With PBEsol, we obtain for a 4-atom Re cluster on bare θ-TaN(0001), ending in Ta (lowest flat-lying form) a shortest Re-Re distance within the cluster of 2.45 Å, a shortest distance to a surface Ta atom of 2.49 Å, a net Bader charge on the cluster of -2.04 e, a net Hirshfeld spin moment on the cluster of 0.0 μB and an adhesion energy against the free cluster frozen in this shape (positive if bound) of 18.16 eV. Calculations on rhenium cluster (n = 4) on a bare TiC(100) substrate (most stable horizontal arrangement) with r2SCAN+rVV10 yield a shortest Re-Re distance within the cluster of 2.37 Å, a shortest distance to a surface C atom of 1.94 Å, a net Bader charge on the cluster of 0.43 e, a net Hirshfeld spin moment on the cluster of 2.3 μB and an adhesion energy against the free cluster frozen in this shape (positive if bound) of 13.02 eV. Calculations on rhenium cluster (n = 5) on a bare GaN(101̄0) substrate (most stable isomer not lying flat on the surface) with r2SCAN+rVV10 yield a shortest Re-Re distance within the cluster of 2.26 Å, a shortest distance to a surface N atom of 1.94 Å, a net Bader charge on the cluster of 1.01 e, a net Hirshfeld spin moment on the cluster of 0.9 μB and an adhesion energy against the free cluster frozen in this shape (positive if bound) of 10.80 eV. Calculations on a supported Re4 cluster on low-cristobalite SiO₂(101) covered with OSiMe3 at 2.4 groups/nm² and OH at 2.4 groups/nm² (most stable isomer not lying flat on the surface) with r2SCAN+rVV10 (remark: may include a change of the surface itself; an atom lies within the surface) yield a shortest Re-Re distance within the cluster of 2.25 Å, a shortest distance to a surface H atom of 2.03 Å, a net Bader charge on the cluster of 0.22 e, a net Hirshfeld spin moment on the cluster of 1.8 μB and an adhesion energy against the free cluster frozen in this shape (positive if bound) of 2.50 eV.